DFT results

Cl-modified H-Si(111) (originally one H on each top Si, 5.2 Cl/nm² in place of H), recoil ejection of Cl from the surface, chlorine at the very top of the slab, attached through 1 Cl–Si bond, recoiling perpendicularly outward, 0 K, 1.15 nm² cell
functional: r2SCAN meta-GGA
remark: this method missed its lab check on differences between elements' cohesive energies
rigid dissociation energy for loss of neutral Cl (no atoms relaxed): 4.08 eV